Computed values

Compound  Space group  Case  Functional  Calculated smallest direct gap [eV]  Energy relative to the unstrained cell [meV/atom]  Mean in-plane stress, positive in tension [GPa]
cubic CdO2  Pa-3  -3.6% biaxial strain in the (110) plane  HSE06 hybrid DFT  3.133  17.76  -6.310